DFT results

Within TASK, InGa2AlSb4 in P3m1 is found to have an electron effective mass of 0.06 m_e. Within r2SCAN+SOC, Na₃VS₃Se in R3m is found to have an electron effective mass of 3.07 m_e. Within r2SCAN, RbTlI₂O₆ in Pm is found to have an electron effective mass of 0.51 m_e. KSnSe₂S in P1̄ was studied in r2SCAN+D3(BJ), where its electron effective mass equals 0.55 m_e. Within rVV10, Si₂Se₃S in P2₁ is found to have an electron effective mass of 0.59 m_e. Sn2Si5Ge in Pm was studied in HSE06 (remark: doubtful), where its electron effective mass equals 0.25 m_e. Within PBEsol, Y₂VAsO₈ in I4̄m2 is found to have an electron effective mass of 2.13 m_e. Mg₂Zn₄SeS₄Te in P3 was studied in HSE06, where its electron effective mass equals 0.19 m_e. Within r2SCAN, Li₃VSe₂Te₂ in Cmm2 is found to have an electron effective mass of 1.91 m_e. Within r2SCAN, AgAlSe₂O₈ in C2/m is found to have an electron effective mass of 0.46 m_e. CaAg₂S₂ in P3̄m1 was studied in r2SCAN, where its electron effective mass equals 0.20 m_e. Rb₂PdF₃I in Amm2 was studied in r2SCAN, where its electron effective mass equals 1.09 m_e. CdMg4SSe4 in I-4m2 was studied in r2SCAN, where its electron effective mass equals 0.22 m_e. Ca₂AuO₂I in R3̄m was studied in PBEsol, where its electron effective mass equals 0.54 m_e. Within PBEsol, K₃H₃Br₂ClI₃ in P1 is found to have an electron effective mass of 0.37 m_e. Within r2SCAN, ScYN₂ in Pmmm (remark: doubtful) is found to have an electron effective mass of 0.22 m_e.